DFT results

- ZnS3 (space group P-4m2): PET-OMat-S (machine-learned potential) heat of formation 0.0 eV/atom
- ordered Mg0.5Zn0.5Br2 (space group #10): MACE-MPA-0+D3(BJ) (machine-learned potential) heat of formation -1.5 eV/atom
- La2FeGaO6 (space group #123): PBE (remark: doubtful: it includes the strain energy of another functional's geometry) heat of formation -2.5 eV/atom
- Ga3AlNAs3 (space group Cm): PET-OMAD-S (machine-learned potential) heat of formation -0.3 eV/atom
- LuTmIn2 (space group #225): MACE-MPA-0 (machine-learned potential) heat of formation -0.4 eV/atom
- Ta2Ti2CN (space group #6): MS2 (remark: doubtful: it includes the strain energy of another functional's geometry) heat of formation -0.9 eV/atom
- Mg2CdZnO4 (space group #6): WC (remark: doubtful: it includes the strain energy of another functional's geometry) heat of formation -1.9 eV/atom
- In2GeSiO7 (space group #12), C2/m order with 0% unlike pairs: r2SCAN heat of formation -2.2 eV/atom